Computed values

Calculations on the elementary step CCF* + * → CF* + C* on Ir(111) with rev-vdW-DF2 (remark: this method missed its lab check; the saddle has no imaginary mode on a rigid slab; DFT didn't follow the whole path) yield an activation energy (E$_{a}$) relative to the adsorbed reactant state of 0.51 eV.
With r²SCAN with HSE06 band edges, we obtain for a Ta substitutional on Hf in hafnium zirconate (space group #4) (ordered alloy) (remark: this method missed its lab check) a maximum stable charge state of 1 e and a lowest stable defect charge state of -3 e.
Calculations on rock-salt SnAs (space group Fm-3m) (r2SCAN structure) with HSE06 + Boltzmann transport with a constant relaxation time (remark: the same calculation in r2SCAN missed its lab check on Hall coefficients for a constant mean free path) yield an ordinary R$_{H}$ at 295 K (low-field limit, negative if electron-like) of -1.95 ×10⁻¹⁰ m³/C.
With PBEsol on HSE06 geometries, we obtain for a S substitutional on O in indium gallium zinc oxide (space group #10) (Ga and Zn ordered in rows, charge +3, spin 1/2, on the O site with 3 In and 1 Zn at a mean 2.12 Å, about C1 symmetry, nucleus: In with 6 O at 2.13 to 2.23 Å, 3.42 Å from the atom with the most spin) (remark: this charge is never the stable one; the isotropic part lacks core polarization) an isotropic part of the ¹¹⁵In hyperfine interaction of -49.9 MHz and an axial hyperfine parameter b for indium-115 (with A∥ = a + 2b) of -1.00 MHz.
With PBEsol ΔSCF on r²SCAN+rVV10 geometries, we obtain for an Al atom (bonded to 3 C, and to Si and 2 Ti of the surface) of intact adsorbed AlMe3 on pristine (001) facet of C54-type TiSi$_{2}$ (0.64 nm⁻² coverage) (remark: not checked against measurements; the thin slab distorts; the surface is metastable, as it has a lower form; a bond of the surface opens) a core-level Al 2p3/2 binding-energy shift (relative to Al bonded to 3 C in gaseous AlMe3, after adding the adsorbate-free surface's work function) of -2.05 eV.
With PBEsol, we obtain for a free-standing 1.84 nm thick (100) film of CoAl (space group Pm-3m) (13 atomic layers, both faces Al-terminated) a density of states at the Fermi level of 0.473 states/(eV atom).
With harmonic transition-state theory on r²SCAN+rVV10//rev-vdW-DF2, we obtain for scission of surface-bound CH$_{3}$N(C)CH into surface-bound CH$_{3}$NC and CH on Ru(0001) (remark: the same calculation in rev-vdW-DF2 missed its lab check on barriers) a log10 of the forward rate constant in s⁻¹ at 200 °C of 8.9, a log10 of the forward rate constant in s⁻¹ at 300 °C of 9.7, a log10 of the forward rate constant in s⁻¹ at 400 °C of 10.2 and a base-10 logarithm of the per-site reverse rate constant in s⁻¹ at 300 °C and unit coverages of 1.2.
With PBEsol, we obtain for NiAs-type PtPb (remark: not checked against measurements) a total Fermi surface area, summed over both spins of 30.6 Å⁻², a Fermi velocity averaged over the Fermi surface of 9.27 ×10⁵ m/s and a density of states at the Fermi level of 0.513 states/(eV atom).
Calculations on the transition state of the gas-phase ligand exchange Pt(acac)2 + Si2H6 → PtH(acac) + CH3C(O)CHC(CH3)OSiH2SiH3 (singlet path, step 1 of 2; acac: acetylacetonate) with ωB97X-D3(BJ) yield a Pt-O internuclear distance for the bond broken in going from reactants to products of 1.98 Å, a Mayer bond order for the platinum–oxygen bond that undergoes cleavage in the reaction of 0.88, a Si-H internuclear distance for the bond broken in going from reactants to products of 1.54 Å, a Mayer bond order for the silicon–hydrogen bond that undergoes cleavage in the reaction of 0.79, a distance between the Pt and H atoms that become bonded in the reaction of 1.94 Å and a platinum-hydrogen bond order from Mayer analysis for the bond that the reaction forms of 0.18.
With CCSD(T)//ωB97X-D3(BJ), we obtain for the gas-phase dissociative electron attachment e⁻ + SiHMe(OEt) → SiH(OEt)⁻ + CH3 (remark: not checked against measurements) a thermochemical onset at 0 K of 1.85 eV.
Calculations on the gas-phase dissociative ionization e⁻ + GaMe(iPr) → GaMe⁺ + iPr + 2 e⁻ with ωB97M-V//ωB97X-D3(BJ) (remark: not checked against measurements) yield a thermochemical onset at 0 K of 8.78 eV.
With r²SCAN on r²SCAN+rVV10 geometries, we obtain for the reaction Si-Si + HF → Si-F + H-Si of one molecule with one Si-Si bond in a-Si:H with 10 at.% H (H$_{12}$Si$_{108}$ model) (for one 2.37 Å bond taken as typical, between an attacked Si with 4 Si nearest neighbours and a leaving Si with 4, at 90°, 96° and 116° to the bond) (remark: not checked against measurements; a learned potential made the glass; some cells of the glass have a lower form) an energy of the unreacted molecule adjacent to the bond vs. the isolated molecule and guest-free glass of 1.10 eV.
With rev-vdW-DF2, we obtain for Zr substituting for one Mo atom at a depth of 4.4 Å in Mo(110) (remark: this method missed its lab check on pure metals) a Zr_Mo defect formation energy with chemical potentials from solid Zr and solid Mo of -0.25 eV.
Calculations on one N atom replacing one O atom in amorphous In-Ga-Zn oxide (In:Ga:Zn atomic ratio 1:4:1) (O site, original bond lengths 1.82 Å (Ga), 1.96 Å (Zn), 2.08 Å (In)) with HISS (remark: a learned potential made the glass; not checked against measurements, and a related check on crystals missed; a single hole may be bound too weakly; one site in one model) yield an effective electron correlation energy (U) of 1.07 eV.
Calculations on an O atom (bonded to Mo) of intact adsorbed MoO2Cl2 on bare monoclinic HfO2(001) (coverage 0.95 per nm²) with HSE06 ΔSCF on r²SCAN+rVV10 geometries (remark: not checked against measurements; the surface is metastable, as it has a lower form; partly dissociated, with a bond stretched by over 18%; at best metastable, as a reacted form is lower; a bond of the surface opens) yield an O 1s BE shift (reference: O attached to Mo in MoO$_{2}$Cl$_{2}$ vapor) of -1.96 eV.
With RPBE//rev-vdW-DF2, we obtain for the reaction Mo(N(CH3)2)4* → Mo(CH3NCH2)(N(CH3)2)3* + H* on Mo/N-terminated β-Mo2N(001) an activation energy (E$_{a}$) relative to the adsorbed reactant state of 0.73 eV and an apparent activation energy relative to the gas-phase reactant of 0.26 eV.